Computed values

HSE06-D3(BJ)//r2SCAN+rVV10 predicts that the reaction H2S(g) → SH* + H* (dissociative adsorption; SH goes to the Al atom and H to the As atom) at two bonded surface atoms (bare Al and bare As) on clean AlAs(110) (1.36 nm² cell) (remark: r2SCAN+rVV10 missed its lab check on barriers) has a forward barrier from the adsorbed state of 0.96 eV, a transition state energy ETS referenced to the non-interacting reactants of -0.23 eV and an Ea,rev of 1.15 eV. HSE06 on r2SCAN geometries predicts that an O atom (bonded to 2 In and 2 Zn; 2.70 Å from the defect) at an O vacancy holding two H (charge 0; as two H on metals; the missing O was bonded to 4 In; nearest metals In at 2.2 Å, In at 2.3 Å, In at 2.4 Å, In at 2.8 Å and Zn at 3.0 Å) in amorphous In-Ga-Zn oxide (In:Ga:Zn = 2:1:3) (remark: such values missed their lab check; a learned potential made the glass; the sign means little, as η is near 1) has a nuclear quadrupole coupling constant C_Q of ¹⁷O of -3.50 MHz. PBEsol on HSE06 geometries gives a pair made of titanium replacing hafnium and zirconium replacing hafnium in monoclinic HfO2 (space group P21/c) (charge -1, spin 1/2, about C1 symmetry, nucleus: O with 2 Hf at 2.00 to 2.09 Å and 1 Ti at 2.05 Å, 2.05 Å from the atom with the most spin) an isotropic part of the ¹⁷O hyperfine tensor of 5.48 MHz, a ¹⁷O anisotropic HFCC A_aniso (A∥ = A_iso + 2A_aniso) of -1.87 MHz, an electric quadrupole interaction constant eQV_zz/h of O-17 of 0.79 MHz and a ∫(ρ↑ − ρ↓) dV over the atom's Voronoi cell of 0.019 electrons. r2SCAN meta-GGA gives interstitial O at the Σ5 (310)[001] symmetric tilt grain boundary in bcc Mo (one oxygen atom for every 0.31 nm² of grain boundary, elongated normal to it at 0 K with transverse dimensions constrained, 52-site bicrystal of least width 5.2 Å, boundaries separated by 13 Å, strain based on the clean bicrystal's length, positive values tensile) a normal stress at 0% strain of -3.2 GPa, a normal stress at 3% strain of 8.9 GPa, a normal stress at 6% strain of 16.3 GPa and a normal stress at 9% strain of 20.8 GPa. transition-state theory on RPBE with PBEsol's prefactor gives an Ag adatom on Hf(0001) (remark: the same calculation in r2SCAN+rVV10 missed its lab check on barriers; the slab's magnetism may be an artefact) an adatom hop rate per path along the easy diffusion direction at 25 °C of 2.3e+10 s⁻¹ and an adatom hop rate per path along the easy diffusion direction at 100 °C of 5.2e+10 s⁻¹. rev-vdW-DF2 gives AlH(CH3)2 adsorbed on Al/Ni-terminated NiAl(110) precovered with 2.4 (Cp) per nm² (1.64 nm² cell) (remark: the layer rearranges into a higher form than its reference, and a lower one may exist; the search may have missed a lower arrangement of the layer) a minimum adsorbate–surface Al–Ni distance of 2.49 Å, a minimum Al(ads)-Al(surf) bond distance of 2.93 Å, a minimum adsorbate–surface H–Ni distance of 1.57 Å, a d_max(Al-C) within the adsorbate of 2.01 Å and an intramolecular Al–H bond length of the adsorbed species of 1.87 Å. LAK on r2SCAN geometries gives an In atom (bonded to 5 O; 3.66 Å from the defect) at an O vacancy with one H 2.9 Å away (charge -1; as H on metal; the missing O was bonded to 1 Ga and 3 Zn; the metals nearest to the vacant site are Zn at 1.7 Å, Ga at 1.7 Å, Zn at 1.7 Å, Zn at 2.6 Å and Zn at 2.9 Å) in amorphous oxide with a metal composition of In:Ga:Zn = 1:3:6 (remark: such values missed their lab check, which had only other elements; a learned potential made the glass; metals trap two of the electrons, and in HSE06 such forms are almost never as stable as charge +1) a C_Q(¹¹⁵In) of 223 MHz. r2SCAN meta-GGA gives interstitial Fe in ZrSi2 (space group Cmcm) a net Bader charge of iron of -1.09 e, a local magnetic moment on Fe of 0 μB, a relaxation volume of 8.5 Å³ and a minimum Fe-Si distance of 2.20 Å. r2SCAN meta-GGA gives an O atom (of a hydroxyl; neighbours In at 2.11 Å (which has 6 O), In at 2.20 Å (6 O), In at 2.33 Å (6 O); H at 0.974 Å; 0.97 Å from the defect) at interstitial H (charge +1; as a hydroxyl; nearest metals In at 2.5 Å, In at 2.6 Å, In at 2.6 Å, In at 3.0 Å and In at 3.4 Å) in a-In2O3 (remark: such values missed their lab check; a learned potential made the glass) a nuclear quadrupole coupling constant C_Q of ¹⁷O of -5.83 MHz and an asymmetry parameter of the nuclear quadrupole interaction of 0.36. HSE06 hybrid DFT gives strontium replacing gallium in Ga7AlAs8 (space group F-43m) (ordered alloy, 24g Wyckoff site, 4-fold As coordination, average bond length 2.46 Å) (remark: spin-orbit coupling matters here, and is left out; may be too deep; not checked against measurements) a (-1/0) CTL above the VBM of 0.40 eV and a (-1/0) CTL below the CBM of 1.08 eV. ωB97M-V/SMD//B3LYP-D4 predicts that the Si-N cleavage reaction in the SiN_x wet etch by aqueous HF (model cluster SiF3-NHSiH3) (microsolvated by 2 extra waters, 1 mol/L etchant, associative route) (remark: this method missed its lab check) has an electronic energy of the reactant complex relative to the isolated reactants of -22.7 kJ mol⁻¹, an electronic energy of TS1 (Si–F bond formation and H transfer) relative to the separated reactants of -24.1 kJ mol⁻¹, an electronic energy of INT1 (adduct) relative to the isolated reactants of -53.7 kJ mol⁻¹, an electronic energy of the second saddle point (H transfer) relative to the separated-reactant asymptote of -49.0 kJ mol⁻¹, an electronic energy of the second intermediate (adduct) relative to the isolated reactants of -84.3 kJ mol⁻¹ and an electronic energy of the third transition state (formation of the Si–O bond) with respect to the isolated reactants of -78.9 kJ mol⁻¹. r2SCAN meta-GGA gives ordered Bi-for-P substitution (1 per 8 P sites) in InP (space group F-43m) (In8P7Bi (F-43m), uncharged cell, pure shear stress on (111) along [11-2], other stresses zero) a deformation energy (1.4% strain in shear) of 0.4 meV atom⁻¹, a deformation energy (3.5% strain in shear) of 2.4 meV atom⁻¹, a deformation energy (7% strain in shear) of 9.3 meV atom⁻¹, a deformation energy (10.5% strain in shear) of 20.1 meV atom⁻¹, a deformation energy (14% strain in shear) of 34.3 meV atom⁻¹ and a deformation energy (17.5% strain in shear) of 51.2 meV atom⁻¹. r2SCAN meta-GGA gives a pair made of silicon replacing lanthanum and a missing oxygen atom in A-type La2O3 (charge +2, at a 6-fold site of O, C1 but nearly Cs symmetry, local vibrational mode: the 2nd highest of 4, mainly a stretch of O-Si) a KE(defect Si)/KE(mode) of 0.47, a fraction of the mode's kinetic energy on an O atom 1.65 Å from the defect's Si (larger fraction of 2 such atoms) of 0.35, a fraction of the mode's kinetic energy on one O atom 1.66 Å from the defect Si atom of 0.09, a kinetic energy distribution (KED) fraction for the more weakly contributing of 2 O atoms located 1.65 Å from the defect Si of 0.07 and a vibration angle of the defect's Si atom with respect to the c-axis of 89 °. r2SCAN on r2SCAN+rVV10 geometries predicts that reacted SiH2Cl2 (split into ClH2Si (on N) and Cl (on Si)) on pristine β-Si3N4(10-10) (coverage 0.76 × 10¹⁴ cm⁻²) (remark: other products may be lower) has a vacuum level (VL) shift due to the adsorbate, referenced to the adsorbate-free surface of -0.02 eV. DFT (PBEsol) predicts that N diffusing along the (11-24)[1-100] STGB of hcp Ru (remark: the same calculation in r2SCAN missed its lab check) has a total activation energy for diffusion along [1-100] of 1.74 eV, a total activation energy for diffusion along [22-4-3] of 1.41 eV, a minimum activation energy over directions, referenced to bulk diffusion of 0.35 eV and a Qgb,min − Q_bulk + E_seg of -1.49 eV. r2SCAN-D4//ωB97X-D3(BJ) predicts that the gas-phase dissociative electron attachment e⁻ + MnEt(CO)4 → Mn(CO)4 + C2H5⁻ (remark: not checked against measurements; the double hybrid and the other functionals disagree; a ground state's spin is unsure) has a thermochemical threshold Eth(0 K) of 2.93 eV. DD-PBE0 on HSE06 geometries gives a pair made of carbon on a lattice site and a vacancy in Ge (at the measured lattice, charge -2, spin 1, about Cs symmetry, nucleus: Ge with 3 Ge at 2.49 to 2.52 Å, 4.19 Å from the atom with the most spin, mean of 2 alike) (remark: the isotropic part lacks core polarization) an isotropic ⁷³Ge hyperfine constant of -76.8 MHz and a b(⁷³Ge) (hyperfine tensor with A∥ = a + 2b) of -2.89 MHz. r2SCAN on r2SCAN+rVV10 geometries gives one H2 molecule in Si52N56H16 supercell representing Si-rich amorphous SiN:H with 13 at% H (min.-energy site, 1 cell, d(center–nearest atom) = 2.09 Å in pristine glass, min. contact d(H···H) = 2.10 Å) (remark: not checked against measurements; the glass is a bond-switching model) a dissolution energy (referenced to the free gas, negative if favorable) of 0.13 eV. HSE06 on r2SCAN+rVV10 geometries gives wz-Al0.75Sc0.25N with O impurities on 6.25% of anion lattice sites, compensated by vacancies on 2.08% of cation lattice sites ((0001)-oriented film at +3% biaxial strain, single Al35Sc12N45O3 special quasirandom structure, lowest unconstrained polarization-switching path found for 48 formula units) (remark: not checked against measurements) an energy barrier for polarization reversal of 51.4 meV per formula unit. r2SCAN meta-GGA gives a Zn atom (with a share of the trapped electrons; neighbours O at 1.94, 2.07 and 2.16 Å; nearest metal Zn at 2.45 Å; 4.13 Å from the defect) at interstitial H (charge -1; as a hydroxyl; nearest metals Zn at 2.5 Å, Zn at 2.6 Å, Zn at 2.7 Å, Zn at 2.8 Å and Zn at 2.9 Å) in a-Ga-Zn-O (cation ratio Ga:Zn = 1:5) (remark: a learned potential made the glass; metals trap two of the electrons, and in HSE06 such forms are almost never as stable as charge +1; includes a lasting rearrangement of the glass) an increase in s-electron count within the atomic sphere relative to the same atom without the defect of 0.07. HSE06 hybrid DFT predicts that rhodium replacing titanium in cubic SrTiO3 (space group Pm-3m) has an emission FWHM at room temperature for electron capture in charge state 0 of 0.67 eV. LDA on r2SCAN+rVV10 geometries predicts that a free-standing (100) film of 6 cation layers cut from antipolar orthorhombic (Pbca) ZrO2 (indexed on a 10.1 × 5.3 × 5.1 Å cell, with 1 H2O taken up on each face per 27 Å² cell) (remark: the same calculation in r2SCAN+rVV10 missed its lab check; the bare film is only metastable) has an average adsorption energy E_ads per H2O molecule, referenced to the clean slab (negative if favourable) of -2.127 eV. LAK ΔSCF on r2SCAN geometries predicts that an In atom (neighbours O at 2.12, 2.14, 2.15, 2.20, 2.21 and 2.22 Å; nearest metal Ga at 3.15 Å; 2.69 Å from the defect) at interstitial H (charge +1; as a hydroxyl; nearest metals In at 2.5 Å, In at 2.7 Å, Ga at 2.7 Å, In at 2.7 Å and In at 2.9 Å) in a-In-Ga-O (cation ratio In:Ga = 2:1) (remark: not checked against measurements; a learned potential made the glass; without the cell's charged background, about 0.2 eV higher per unit of positive charge) has an In 3d core-level binding energy shift relative to the In average in the defect-free film of 0.31 eV. HSE06 hybrid DFT gives a pair made of carbon replacing nitrogen and lithium replacing aluminum in AlN (charge -2, spin 1/2, about C3v symmetry, nucleus: Al with 4 N at 1.83 to 1.91 Å, 4.88 Å from the atom with the most spin, mean of 3 alike) a ²⁷Al quadrupolar coupling constant of -5.75 MHz, a nuclear quadrupole coupling asymmetry η of 0.22, a ∫(ρ↑ − ρ↓) dV over the atom's Voronoi cell of 0.002 electrons and a spin-up minus spin-down p occupation in the atom's PAW sphere of 0.001 electrons. binary-encounter-Bethe (BEB) theory on G0W0 levels//ωB97X-D3(BJ) predicts that gaseous SiHF2Br (name: bromodifluorosilane) (remark: this method missed its lab check) has a maximum total electron ionization cross section σ_max of 8.73 Å². LDA on r2SCAN+rVV10 geometries predicts that a short-circuited Ir(001)/PbTiO3(001)/Ir(001) capacitor with a tetragonal P4mm film (16 cation planes thick, ending in TiO2 below and PbO above, fcc Ir strained to fit the film, abrupt single-domain model, at the bottom electrode) (remark: the same calculation in r2SCAN+rVV10 missed its lab check; carriers spilled into the film in r2SCAN+rVV10, so barriers and fields reflect a pinned band edge, not the interface; includes any change in the interface's bonding) has a change in electron barrier height on polarisation reversal (pointing away from the electrode minus towards it) of 0.95 eV. G0W0@ωB97X-D3(BJ)//ωB97X-D3(BJ) predicts that gaseous Mg(OEt)2 (name: diethoxomagnesium) (remark: not checked against measurements) has a binding energy of occupied level 2, counted from the highest, with levels of like energy grouped of 13.0 eV, a binding energy of occupied level 3, counted from the highest, with levels of like energy grouped of 13.2 eV, a binding energy of occupied level 4, counted from the highest, with levels of like energy grouped of 14.0 eV, a binding energy of occupied level 5, counted from the highest, with levels of like energy grouped of 15.3 eV, a binding energy of occupied level 6, counted from the highest, with levels of like energy grouped of 15.5 eV and a binding energy of occupied level 7, counted from the highest, with levels of like energy grouped of 15.7 eV. HSE06-D3(BJ) on r2SCAN+rVV10 geometries predicts that one O atom on suspended 1H-WSe2 monolayer with a closest-spaced top–bottom pair of Se vacancies (remark: r2SCAN+rVV10 missed the one such barrier measured; bonds of the sheet break open; partly strain, at r2SCAN+rVV10's lattice constant) has a transition-state energy for permeation relative to the free atom of -5.36 eV, an energy of the penetration transition state referenced to ½ O2 of -2.68 eV and an energy at the highest point of the path through the sheet, relative to an adatom on the pristine sheet of -3.19 eV. DD-PBE0 on HSE06 geometries predicts that a pair made of carbon replacing oxygen and fluorine replacing oxygen in HfZrO4 (space group Pc) (polar orthorhombic phase, Hf and Zr in alternate (001) planes, charge 0, spin 1/2, on the O site with 1 Hf and 2 Zr at a mean 2.11 Å and the O site with 2 Hf and 2 Zr at a mean 2.19 Å, about C1 symmetry, nucleus: Hf with 6 O at 2.07 to 2.31 Å and 1 C at 2.26 Å, 2.26 Å from the atom with the most spin) (remark: this charge is never the stable one) has a ∫(ρ↑ − ρ↓) dV over the atom's Voronoi cell of 0.047 electrons. PBEsol on HSE06 geometries gives interstitial Ir in α-quartz SiO2 (space group P3221) (charge +2, spin 1/2, about C1 symmetry, nucleus: O with 2 Si at 1.63 to 1.66 Å and 1 Ir at 2.47 Å, 2.47 Å from the atom with the most spin) (remark: the sign means little, as η is near 1) an electric quadrupole interaction constant eQV_zz/h of O-17 of 4.74 MHz. HSE06 hybrid DFT predicts that magnesium replacing boron in h-BN (space group P63/mmc) (at the measured lattice, charge 0, spin 1/2, about C1 symmetry, nucleus: B with 3 N at 1.42 to 1.45 Å, 1.42 Å from the atom with the most spin) (remark: in a test radical the isotropic part was over 25% off the all-electron value) has an A(¹¹B) principal value (smallest in magnitude) of -6.06 MHz, a boron-11 HFC principal value (second largest in magnitude) of -17.6 MHz, a principal ¹¹B hyperfine coupling constant with the largest absolute value of -20.9 MHz and a core polarisation term of the ¹¹B isotropic HFCC of 0.74 MHz. RPBE//rev-vdW-DF2 predicts that the reaction HfH(NH2)(Cp)* → HfH(Cp)* + NH2* on Hf/N-terminated HfN(100) has a forward barrier Ea,fwd, referenced to the adsorbed reactant of 1.29 eV.